Calculated properties

* CuInSiS₄ (I4̄, #82), on the lattice of CuInSiSe4: PBEsol lowest ω_opt(Γ) (< 0 if imaginary) 77.55 cm-1
* IrCuAl₂ (P6̄m2, #187), on the lattice of NiCuAl2: vdW-DF2 density of electronic states g(E) within roughly 0.2 eV on either side of the Fermi level 0.476 states/eV per atom
* LaScSe₂ (R3m, #160): PBEsol density of electronic states g(E) within roughly 0.2 eV on either side of the Fermi level 0.424 states/eV per atom, ⟨vF⟩ 3.314 10⁵ m/s, G_VRH 43.87 GPa, E_Hill 111.3 GPa, elastic constant C11 119.9 GPa, elastic constant C12 44.86 GPa
* HfZrS₄ (P2/m, #10): r²SCAN+D3(BJ) calculated lowest direct bandgap 1.393 eV
* AgCu₂Bi (Pmmn, #59), on the lattice of InCu2Bi: r2SCAN ⟨dNN⟩ 2.589 Å, mean distance between the silver site and the 6 closest atoms 2.699 Å
* Sr2RuGaN (P4/mmm): r2SCAN c-axis resistivity–mean free path product 14.91 10⁻¹⁶ Ω m²
* Ga5P2As2Sb (R3m), +1% biaxial strain in the (10-10) plane: r2SCAN out-of-plane strain normal to (101̄0) -0.539 %
* Sc₂Te (I4/mmm, #139), +3% biaxial strain in the (001) plane, other dimensions held: PET-OMat-S (machine-learned potential) total energy per atom referenced to zero strain 17.92 meV per atom, mean in-plane stress (negative in compression) 3.796 GPa
* VPtO4 (I41md): AM05 (remark: not the ground state) net magnetization 0.00 Bohr magnetons per atom
* CaLaCd₂Si₂ (Imm2, #44): HSE06 formation energy per atom -0.42 eV per atom
* LiBrF₂ (P6₃/mmc, #194): r²SCAN+D3(BJ) (remark: doubtful) static dielectric constant κ 23.9
* 1T-niobium ditelluride (P3̄m1, #164), at 2 GPa: rVV10 calculated energy band gap 0.00 eV; vs experimental value: NbTe2 (C2/m) at ambient pressure: band gap 0 eV (a metal, no gap)